- YTaO4 in Cmc21, +3% uniaxial strain along [001]: HSE06+BSE binding energy E_bind of the lowest momentum-direct exciton 0.489 eV, lowest bright exciton energy 4.783 eV, index of refraction n at a wavelength of 589 nm accounting for electron-hole attraction 2.202
- C3H6N8 in P-1, +2% biaxial strain in the (001) plane: HSE06+BSE binding energy E_bind of the lowest momentum-direct exciton 1.210 eV, lowest bright exciton energy 4.165 eV, index of refraction n at a wavelength of 589 nm accounting for electron-hole attraction 1.902
- potassium dititanate in C2/m, no. 12: HSE06+BSE binding energy E_bind of the lowest momentum-direct exciton 1.570 eV, lowest bright exciton energy 3.448 eV, onset energy of strong light absorption (abs. coeff. 10/μm) 3.883 eV, reflectivity R(λ = 589 nm) 10.08 %, index of refraction n for 589 nm light 1.930
- RbTaCl6 in R-3m: HSE06+BSE binding energy E_bind of the lowest momentum-direct exciton 2.298 eV, lowest bright exciton energy 2.524 eV